DFT results

We ran rev-vdW-DF2 on monoclinic ordered Sn0.5Ge0.5Se2 [#11] and found that its energy of formation is -0.22 eV/atom.